When the (100) surface of YGe3 (space group Cmcm) (10.0 Å film) is calculated with r2SCAN, the vacuum work function is 4.22 eV.